DFT results

2-atom silver cluster on an unsupported MoS2 monolayer with one out of 16 upper-layer S atoms missing, lowest-energy structure found, unreacted with the surface; r2SCAN+rVV10 (remark: this method missed its lab check; each separated part has a vacancy of its own; a much lower form may have been missed; the flat form isn't level); binding energy per atom against isolated adatoms (positive if bound) -0.70 eV; energy to detach one atom as an isolated adatom -1.40 eV
a 2-atom Co cluster on Si(100)-(2×1), with one F on each dimer atom, lowest form found, including any reaction with the surface; HSE06+D3(BJ)//r2SCAN+rVV10 (remark: the same calculation in r2SCAN+rVV10 missed its lab check; an atom lies within the surface; it reacts with the surface, and a lower structure may well be missing); binding energy per atom against isolated adatoms (positive if bound) 0.14 eV; binding energy per atom against free atoms (positive if bound) 2.45 eV
4-atom Rh cluster on TiN(111), with a full layer of O in the places of the next N, and H on one O in three, lowest-energy structure found, unreacted with the surface; RPBE (remark: the same calculation in r2SCAN+rVV10 missed its lab check; rests on an intact structure that is metastable against reacting with the surface; an idealized termination); binding energy per atom against isolated adatoms (positive if bound) 1.36 eV; energy to detach one atom as an isolated adatom 1.95 eV; energy per atom relative to the bulk metal 2.52 eV; binding energy per atom against free atoms (positive if bound) 2.46 eV; energy to split into adsorbed clusters of 2 and 2 atoms 3.01 eV
Rh_5 on Ru(0001)-(2×2)-O (0.25 ML, hcp sites), lowest-energy structure found, unreacted with the surface; DFT (PBEsol) (remark: the same calculation in r2SCAN+rVV10 missed its lab check; rests on an intact structure that is metastable against reacting with the surface); binding energy per atom against isolated adatoms (positive if bound) 0.69 eV; energy per atom relative to the bulk metal 1.11 eV; binding energy per atom against free atoms (positive if bound) 5.56 eV; energy to split into adsorbed clusters of 3 and 2 atoms 1.20 eV
2-atom Rh cluster on α-cristobalite SiO2(101) with 4.9 Cl per 100 Å², lowest-energy structure found, unreacted with the surface; DFT (PBEsol) (remark: the same calculation in r2SCAN+rVV10 missed its lab check; rests on an intact structure that is metastable against reacting with the surface; the flat form may be barely stable, or a saddle); binding energy per atom against isolated adatoms (positive if bound) 0.39 eV; energy to detach one atom as an isolated adatom 0.77 eV; energy per atom relative to the bulk metal 4.03 eV; binding energy per atom against free atoms (positive if bound) 2.65 eV
Al cluster of 3 atoms on θ-TaN(0001) with the next N layer fully replaced by NH, lowest-energy structure found, unreacted with the surface; DFT (PBEsol) (remark: the same calculation in r2SCAN+rVV10 missed its lab check; an idealized termination); binding energy per atom against isolated adatoms (positive if bound) -0.47 eV; energy to detach one atom as an isolated adatom -0.81 eV; energy per atom relative to the bulk metal 0.50 eV; binding energy per atom against free atoms (positive if bound) 3.31 eV
Cu(111)-supported Ti3 cluster, lowest-energy structure found, unreacted with the surface; r2SCAN+rVV10 (remark: this method missed its lab check); binding energy per atom against isolated adatoms (positive if bound) 0.44 eV; energy to detach one atom as an isolated adatom 1.04 eV; energy per atom relative to the bulk metal 1.04 eV; binding energy per atom against free atoms (positive if bound) 3.84 eV
tin cluster (n = 3) on a bare alpha-phase Al2O3(0001) substrate, lowest-energy structure found, unreacted with the surface; r2SCAN+rVV10 (remark: this method missed its lab check); binding energy per atom against isolated adatoms (positive if bound) 0.97 eV; energy to detach one atom as an isolated adatom 1.81 eV; binding energy per atom against free atoms (positive if bound) 2.89 eV
Pd_4/m-HfO2(-111) (clean surface), lowest-energy structure found, unreacted with the surface; HSE06+D3(BJ)//r2SCAN+rVV10 (remark: the same calculation in r2SCAN+rVV10 missed its lab check); binding energy per atom against isolated adatoms (positive if bound) 0.49 eV; binding energy per atom against free atoms (positive if bound) 2.40 eV; energy to split into adsorbed clusters of 2 and 2 atoms 1.74 eV